{"compound": "cyclo[C(CH3)(SiI)CHCHCHCH] ring adsorbed on Si-terminated PtSi(011) (b < a < c setting)", "method": "rev-vdW-DF2", "net Bader charge on the adsorbate [e]": -0.57, "work function change on adsorption (one adsorbate per 1.58 nm²) [eV]": -0.66, "highest harmonic wavenumber of the adsorbate [cm-1]": 3109}
{"compound": "C2H2 adsorbed on Si(100)-(2×1), with one OH and one H on each dimer, and every OH on the same side of the row", "system": "coverage 0.85 per nm², intact", "method": "r2SCAN+rVV10", "remark": "at best metastable, as a reacted form is lower in r2SCAN+rVV10; some Bader basins are ill defined", "net Bader charge on the adsorbate [e]": 0.02}
{"compound": "bare Mo(110) surface", "system": "MoO2Br2 adsorbed on a full inhibitor layer of aniline (bound by aniline → C6H6N* + ½ H2; 2.6 per nm²), 1.54 nm² supercell", "method": "transition-state theory on optB88-vdW//r2SCAN+rVV10", "remark": "not checked against measurements; the adsorbed precursor has a lower state, perhaps behind a barrier; the inhibitors move aside, over an unknown barrier; with estimated vibrations", "Arrhenius activation energy of molecular desorption (400 °C) [eV]": 0.92, "log10 of the rate constant of molecular desorption in s⁻¹ (250 °C)": 9.3, "log10 of the rate constant of molecular desorption in s⁻¹ (400 °C)": 11.3, "log10 of the rate constant of molecular desorption in s⁻¹ (550 °C)": 12.5}
{"compound": "(Mg, Ti)-codoped AlN in the rocksalt structure (25% and 25% of cation sites, respectively)", "system": "fully relaxed, single Al24Mg12Ti12N48 SQS", "method": "GGA-PBEsol", "remark": "not checked against measurements", "lattice constant a [Å]": 4.160}